LiOsO4 (space group I-4m2) | r2SCAN | formation energy per atom: -1.30 eV/atom
MnFe (space group Imma, orthorhombic) | r2SCAN | density: 7.05 g/cc | energy relative to the most stable decomposition products: 98 meV/atom | cohesive energy E_c: 3.85 eV/atom | density of states at the Fermi energy: 0.45 per eV per atom
Ba2VO4 (space group P2_1/c, monoclinic) | a test of r²SCAN+U's magnetic order (no splitting calculated) | HSE06 mean altermagnetic band splitting: 0.000 eV
FeSnO(BO3) (space group Pnma, orthorhombic) | r²SCAN+U+rVV10 | density: 4.82 g/cc | energy relative to the most stable decomposition products: 62 meV/atom
Sr4Mg3Zn5P8 (space group P3m1, trigonal) | LAK | net magnetization: 0.00 μB/atom
ScIrSbTe5 (space group P2_1/m, monoclinic) | r²SCAN+rVV10 | formation energy per atom: -0.57 eV/atom
AlZr2Se6 (space group P1, triclinic) | r²SCAN+rVV10 | cell volume per atom: 26.2 Å³/atom
Fe3Co4Ga (space group Im-3m, cubic) | r2SCAN | K_0: 204 GPa
CdZn2TeSe2 (space group Cc, monoclinic) | r²SCAN+rVV10 | calculated minimum direct energy gap: 1.40 eV
RbFeO2 (rubidium ferrite) (space group P2_1, monoclinic) | r²SCAN+U | density: 3.80 g/cc | energy relative to the most stable decomposition products: 71 meV/atom
Hf2V5Ni3 (space group P2/m) | r2SCAN | formation energy per atom: -0.14 eV/atom
Ba2Ti2Te5 (space group P-1) | r2SCAN | largest local moment: 0.64 Bohr magnetons | magnetisation μ_0M: 0.00 T
Ti17MnO3 (space group R3m, rhombohedral) | r2SCAN | cell volume per atom: 15.1 Å³/atom
YTi15O24 (space group Cm, monoclinic) | r²SCAN+U | cell volume per atom: 11.6 Å³/atom
As2O3 (arsenic(III) oxide) (space group R3m, rhombohedral) | r²SCAN+U | net magnetization: 0.00 μB/atom
InVO3 (space group R3c) | a test of r²SCAN+U's magnetic order (no splitting calculated) (remark: not an altermagnet) | HSE06 mean altermagnetic band splitting: 0.000 eV